DFT results

PBEsol+DMFT gives Nb4Rh4Bi3Sb (space group P-43m) a calculated bandgap of 0.00 eV.

GAM predicts that ilmenite-type MnZnO3 has a magnetization M of 0.60 μ_B/atom.